First-principles data

With GGA-PBEsol, we obtain for cubic Mo1 Ru12 (Im-3, no. 204) (under biaxial strain of +1.5% in the (001) plane, other dimensions fixed) a calculated band gap of 0.00 eV.

Calculations on cubic Fe4 Ir1 Ti1 (F-43m, no. 216) (uniaxial strain ε = -1.2% along [001]) with vdW-DF-cx yield a total magnetic moment per atom of 1.10 μB per atom.